## Ca5AuGa2 (space group I4/mcm, No. 140)
r²SCAN results
field gradient Vzz (Ga): -6.54 ×10²¹ V/m²
field gradient's asymmetry (Ga): 0.27
quadrupole coupling size (Ga): 27.0 MHz
highest NQR line (Ga): 13.7 MHz

## SrTeO3 (space group Pnma, No. 62)
r²SCAN results
field gradient Vzz (Sr): 4.00 ×10²¹ V/m²
field gradient's asymmetry (Sr): 0.52
quadrupole coupling size (Sr): 29.5 MHz
highest NQR line (Sr): 4.80 MHz
field gradient Vzz (Te): -43.4 ×10²¹ V/m²
field gradient's asymmetry (Te): 0.15